Computed values

Q: What does DFT (r2SCAN) give for AuNi<sub>3</sub>PtSc [R3m, #160] (remark: doubtful: the cell and its end members may not have kept one structure)?
A: The ΔH<sub>mix</sub> relative to ScNi<sub>4</sub>Au (F-43m) and ScPt<sub>4</sub>Au (F-43m) is -47.23 meV per atom.

Q: What does hybrid DFT (HSE06) give for the (100) surface plane of Al<sub>2</sub>As<sub>2</sub>In<sub>3</sub>P<sub>3</sub> [Imm2, #44] (6.1 Å slab)?
A: The computed smallest direct gap is 1.335 eV.

Q: What does PBEsol+SOC give for the (001) surface plane of cubic CrN (4.1 Å slab) (remark: not the ground state)?
A: The WF is 3.97 eV.

Q: What does DFT (r2SCAN) give for Mo<sub>10</sub>Ta<sub>2</sub>Ti<sub>3</sub>W [Pmmm, #47]?
A: The volume is 15.9 Å³/atom.